First-principles data

AuCu3-type UIr<sub>3</sub>, recoil-free γ-ray resonance absorption by iridium-193
functional: DFT (r2SCAN)
quadrupole splitting (QS) at the Ir site: -1.33 mm/s
V<sub>zz</sub> at the Ir nucleus: -8.61 ×10²¹ V/m²
asymmetry parameter η of the Ir EFG tensor: 0.00

Ba8RhPtAu2 in P2/m, 197Au Mössbauer spectrum
functional: DFT (r2SCAN)
quadrupole splitting (QS) at the Au site: 0.84 mm/s
V<sub>zz</sub> at the Au nucleus: 7.63 ×10²¹ V/m²
asymmetry parameter η of the Au EFG tensor: 0.47

Rh<sub>2</sub>Pt<sub>9</sub>Au in P4/mmm, recoil-free γ-ray resonance absorption by gold-197
functional: DFT (r2SCAN)
quadrupole splitting (QS) at the Au site: 0.32 mm/s
V<sub>zz</sub> at the Au nucleus: 3.01 ×10²¹ V/m²
asymmetry parameter η of the Au EFG tensor: 0.00

GdIrSi<sub>3</sub> in I4mm, recoil-free γ-ray resonance absorption by iridium-193
functional: DFT (r2SCAN)
quadrupole splitting (QS) at the Ir site: -1.59 mm/s
V<sub>zz</sub> at the Ir nucleus: -10.3 ×10²¹ V/m²
asymmetry parameter η of the Ir EFG tensor: 0.00

La2Ni4AuGe3 in P-4m2, 197Au Mössbauer spectrum
functional: DFT (r2SCAN)
quadrupole splitting (QS) at the Au site: 1.63 mm/s
V<sub>zz</sub> at the Au nucleus: 15.4 ×10²¹ V/m²
asymmetry parameter η of the Au EFG tensor: 0.00

Rb<sub>2</sub>AuTaTe<sub>4</sub> in Fddd, recoil-free γ-ray resonance absorption by gold-197
functional: r2SCAN+rVV10
quadrupole splitting (QS) at the Au site: -1.60 mm/s
V<sub>zz</sub> at the Au nucleus: -15.0 ×10²¹ V/m²
asymmetry parameter η of the Au EFG tensor: 0.15

Ni<sub>5</sub>AuZn<sub>6</sub> in Cmmm, recoil-free γ-ray resonance absorption by gold-197
functional: DFT (r2SCAN)
quadrupole splitting (QS) at the Au site: 1.60 mm/s
V<sub>zz</sub> at the Au nucleus: 15.0 ×10²¹ V/m²
asymmetry parameter η of the Au EFG tensor: 0.09

SrNi3Ir2 in Cmcm, 193Ir Mössbauer spectrum
functional: DFT (r2SCAN)
quadrupole splitting (QS) at the Ir site: -1.99 mm/s
V<sub>zz</sub> at the Ir nucleus: -12.1 ×10²¹ V/m²
asymmetry parameter η of the Ir EFG tensor: 0.64

AuGaTe<sub>2</sub> in Ibam, recoil-free γ-ray resonance absorption by gold-197
functional: r2SCAN+rVV10
quadrupole splitting (QS) at the Au site: -4.36 mm/s
V<sub>zz</sub> at the Au nucleus: -41.1 ×10²¹ V/m²
asymmetry parameter η of the Au EFG tensor: 0.01

Fe<sub>5</sub>IrPt<sub>4</sub> in Pmmm, recoil-free γ-ray resonance absorption by iridium-193
functional: DFT (r2SCAN)
quadrupole splitting (QS) at the Ir site: -1.15 mm/s
V<sub>zz</sub> at the Ir nucleus: -6.92 ×10²¹ V/m²
asymmetry parameter η of the Ir EFG tensor: 0.68

Sr<sub>4</sub>Au<sub>2</sub>In<sub>5</sub> in P2/m, recoil-free γ-ray resonance absorption by gold-197
functional: DFT (r2SCAN)
quadrupole splitting (QS) at the Au site: 3.27 mm/s
V<sub>zz</sub> at the Au nucleus: 30.6 ×10²¹ V/m²
asymmetry parameter η of the Au EFG tensor: 0.21

SrIrAl11 in C2/m, 193Ir Mössbauer spectrum
functional: DFT (r2SCAN)
quadrupole splitting (QS) at the Ir site: 0.38 mm/s
V<sub>zz</sub> at the Ir nucleus: 2.48 ×10²¹ V/m²
asymmetry parameter η of the Ir EFG tensor: 0.01

Y<sub>4</sub>IrTe<sub>2</sub>Se in P2/m, recoil-free γ-ray resonance absorption by iridium-193
functional: r2SCAN+rVV10
quadrupole splitting (QS) at the Ir site: -1.82 mm/s
V<sub>zz</sub> at the Ir nucleus: -11.8 ×10²¹ V/m²
asymmetry parameter η of the Ir EFG tensor: 0.02

Y3Au2In9 in Immm, 197Au Mössbauer spectrum
functional: DFT (r2SCAN)
quadrupole splitting (QS) at the Au site: 0.59 mm/s
V<sub>zz</sub> at the Au nucleus: 4.97 ×10²¹ V/m²
asymmetry parameter η of the Au EFG tensor: 0.86

YIr4Sn6 in I-42m, 193Ir Mössbauer spectrum
functional: DFT (r2SCAN)
quadrupole splitting (QS) at the Ir site: -1.20 mm/s
V<sub>zz</sub> at the Ir nucleus: -7.56 ×10²¹ V/m²
asymmetry parameter η of the Ir EFG tensor: 0.42

ScIrSi2 in Pnma, 193Ir Mössbauer spectrum
functional: DFT (r2SCAN)
quadrupole splitting (QS) at the Ir site: -2.15 mm/s
V<sub>zz</sub> at the Ir nucleus: -13.5 ×10²¹ V/m²
asymmetry parameter η of the Ir EFG tensor: 0.43

Rh<sub>3</sub>IrAl<sub>4</sub> in Pmmm, recoil-free γ-ray resonance absorption by iridium-193
functional: DFT (r2SCAN)
quadrupole splitting (QS) at the Ir site: 0.50 mm/s
V<sub>zz</sub> at the Ir nucleus: 3.14 ×10²¹ V/m²
asymmetry parameter η of the Ir EFG tensor: 0.47

ZrIr3B4 in P63/m, 193Ir Mössbauer spectrum
functional: DFT (r2SCAN)
quadrupole splitting (QS) at the Ir site: 1.65 mm/s
V<sub>zz</sub> at the Ir nucleus: 10.3 ×10²¹ V/m²
asymmetry parameter η of the Ir EFG tensor: 0.47

TiPd<sub>6</sub>Au in P4/mmm, recoil-free γ-ray resonance absorption by gold-197
functional: DFT (r2SCAN)
quadrupole splitting (QS) at the Au site: 0.31 mm/s
V<sub>zz</sub> at the Au nucleus: 2.91 ×10²¹ V/m²
asymmetry parameter η of the Au EFG tensor: 0.00

Tl<sub>2</sub>IrBr<sub>2</sub>F<sub>4</sub> in C2/m, recoil-free γ-ray resonance absorption by iridium-193
functional: r2SCAN+rVV10
quadrupole splitting (QS) at the Ir site: -5.52 mm/s
V<sub>zz</sub> at the Ir nucleus: -35.6 ×10²¹ V/m²
asymmetry parameter η of the Ir EFG tensor: 0.15

Y<sub>7</sub>Ir<sub>2</sub>Te<sub>2</sub> in Imm2, recoil-free γ-ray resonance absorption by iridium-193
functional: DFT (r2SCAN)
quadrupole splitting (QS) at the Ir site: 4.39 mm/s
V<sub>zz</sub> at the Ir nucleus: 27.6 ×10²¹ V/m²
asymmetry parameter η of the Ir EFG tensor: 0.45

BiAuSnTe3 in P21/m, 197Au Mössbauer spectrum
functional: r2SCAN+rVV10
quadrupole splitting (QS) at the Au site: -1.06 mm/s
V<sub>zz</sub> at the Au nucleus: -9.29 ×10²¹ V/m²
asymmetry parameter η of the Au EFG tensor: 0.69

CaIrB in Cmce, recoil-free γ-ray resonance absorption by iridium-193
functional: DFT (r2SCAN)
quadrupole splitting (QS) at the Ir site: -9.03 mm/s
V<sub>zz</sub> at the Ir nucleus: -58.0 ×10²¹ V/m²
asymmetry parameter η of the Ir EFG tensor: 0.23

Pd<sub>3</sub>AgAu in C2/m, recoil-free γ-ray resonance absorption by gold-197
functional: DFT (r2SCAN)
quadrupole splitting (QS) at the Au site: -0.30 mm/s
V<sub>zz</sub> at the Au nucleus: -2.76 ×10²¹ V/m²
asymmetry parameter η of the Au EFG tensor: 0.50